First-principles data

| formula | symmetry | functional | formation energy from the elements [eV atom⁻¹] | observed |
|---|---|---|---|---|
| Co5(P2O7)4 | P-1 | r2SCAN+U | -1.9 | - |
| NbAu2Zn | P4/mmm | r²SCAN | -0.2 | - |
| ZnSc5S8 | F-43m | r²SCAN | -2.0 | - |
| Hf3Sb | I-4 | r²SCAN | -0.4 | - |
| CaEu2UO6 | P21/c | r²SCAN | -3.5 | - |
| LaAg9Zn3 | C2/m | r²SCAN | -0.1 | - |
| La2NiRuB2N2 | P-4m2 | r²SCAN | -1.1 | - |
| VMnCoRu | F-43m | r²SCAN | -0.2 | - |
| CoNiIr4 | Cmc21 | r²SCAN | 0.0 | - |
| MgNbPd6 | P4/mmm | r²SCAN | -0.5 | - |
| EuCr2F12 | P-1 | r2SCAN+U+rVV10 | -2.8 | - |
| LaRhAl6 | P4/mmm | r²SCAN | -0.6 | - |
| LaPdPtIn | P63mc | r²SCAN | -1.0 | - |
| Hf6Ge2B | P-62m | r²SCAN | -0.6 | - |
| TiTa5W2 | I4/mmm | r²SCAN | 0.0 | - |
| TlCu2Te2 | I4/mmm | r²SCAN | -0.2 | formation enthalpy = -0.191 eV/atom (298 K, EMF) |